GFN1-xTB (tight binding) run on NbMo2WSe8 (Pmm2) finished: density of electronic states g(E) within roughly 0.4 eV on either side of the Fermi level = 0.386 states/eV per atom, energy of mixing ΔE_mix (reference states: NbW3Se8 and NbMo3Se8, both in space group Pmm2) = -9.203 meV per atom